The reaction Si-H + H2 → Si-H + H2 of one molecule with one Si-H bond in silicon-rich hydrogenated amorphous silicon nitride (SiN:H) with 13% H (modelled as Si52N56H16) (at one 1.48 Å bond picked as typical, with the attacked Si bonded to 1 H and 3 N, and the leaving H to 1 Si, in the product) was studied in r²SCAN+rVV10 (remark: the glass is a bond-switching model), where its Si–H distance (attacked atom to the molecule's attacking atom) equals 1.48 Å.